DFT results

AlAgZr$_2$ (100) (#139), 4.3 Å film
functional: GGA-PBEsol
work function φ: 3.72 eV

Cu$_3$AsSe$_4$ (#31), Se$_\text{i}^{0}$ center, 32-atom cell, from the pure elements
functional: HSE
remark: doubtful: it includes the strain energy of another functional's geometry
E$_{form}$: 2.60 eV